Computed values

DFT-PBEsol predicts that the (001) surface of InNbO4 [P2/c] (10.3 Å film) has a nearest-neighbor distance averaged over all atoms of 1.924 Å, a film thickness t from the outermost nuclear positions of 9.419 Å and a shortest interatomic distance d$_{min}$ of 1.791 Å.
hybrid DFT (HSE06) gives a (100)-oriented surface of orthorhombic ZnHgSe$_2$ [Pna2$_1$] (film thickness 7.2 Å) a nearest-neighbor distance averaged over all atoms of 2.452 Å, a film thickness t from the outermost nuclear positions of 5.407 Å and a shortest interatomic distance d$_{min}$ of 2.360 Å.
DFT-PBEsol gives a film with its surfaces parallel to the (001) planes of Sn$_7$Au$_2$Ni$_4$ (approximately 8 Å thick, indexed in the ordered unit cell, with Si on the outermost Sn sites) a nearest-neighbor distance averaged over all atoms of 2.437 Å, a height difference Δz between the highest and lowest atoms of 6.206 Å and a distance from a substituted site to the nearest host atom in the film of 2.234 Å.
DFT (r2SCAN) gives a (111)-oriented surface of cubic Ir$_6$Sc$_2$B [Fm$\bar{3}$m] (film thickness 18.4 Å) a nearest-neighbor distance averaged over all atoms of 2.238 Å, a film thickness t from the outermost nuclear positions of 16.30 Å and a shortest interatomic distance d$_{min}$ of 2.058 Å.
HSE06+D3 predicts that a 2D form of monoclinic TeSe$_2$ [C2] (thickness 1 layer) has a nearest-neighbor distance averaged over all atoms of 2.421 Å, a height difference Δz between the highest and lowest atoms of 1.778 Å, a cell parameter a of 4.254 Å and a b lattice parameter of 5.117 Å.
DFT-PBEsol predicts that a (010) film of Ga3PAs2 (about 10 Å thick ({10-10} on the underlying hexagonal axes), with Bi for the outermost As) has a nearest-neighbor distance averaged over all atoms of 2.426 Å, a height difference Δz between the highest and lowest atoms of 9.327 Å and a distance from a substituted site to the nearest host atom in the film of 2.624 Å.
DFT (r2SCAN) gives a (11$\bar{2}$0)-oriented surface of rhombohedral AlGa$_4$P$_5$ [R3m] (film thickness 5.8 Å) a nearest-neighbor distance averaged over all atoms of 2.333 Å, a film thickness t from the outermost nuclear positions of 4.256 Å and a shortest interatomic distance d$_{min}$ of 2.311 Å.
hybrid DFT (HSE06) predicts that the (100) surface of Ga2Al3N5 [C2/m] (9.8 Å film) has a nearest-neighbor distance averaged over all atoms of 1.963 Å, a film thickness t from the outermost nuclear positions of 9.431 Å and a shortest interatomic distance d$_{min}$ of 1.851 Å.
DFT (r2SCAN) gives a (010)-oriented surface of monoclinic AlBa$_2$ [C2/m] (film thickness 6.8 Å) a nearest-neighbor distance averaged over all atoms of 3.251 Å, a film thickness t from the outermost nuclear positions of 6.410 Å and a shortest interatomic distance d$_{min}$ of 2.682 Å.
DFT (r2SCAN) gives a (010)-oriented surface of monoclinic CdPb$_5$S$_6$ [C2/m] (film thickness 18.5 Å) a nearest-neighbor distance averaged over all atoms of 2.791 Å, a film thickness t from the outermost nuclear positions of 16.43 Å and a shortest interatomic distance d$_{min}$ of 2.622 Å.
DFT (r2SCAN) gives the (100) surface of In3Sn [I4/mmm] (7.0 Å film) a nearest-neighbor distance averaged over all atoms of 3.269 Å, a film thickness t from the outermost nuclear positions of 4.686 Å and a shortest interatomic distance d$_{min}$ of 3.242 Å.
DFT-PBEsol gives a (110)-oriented surface of cubic HgEu [Pm$\bar{3}$m] (film thickness 10.7 Å) a nearest-neighbor distance averaged over all atoms of 3.214 Å, a film thickness t from the outermost nuclear positions of 8.097 Å and a shortest interatomic distance d$_{min}$ of 3.196 Å.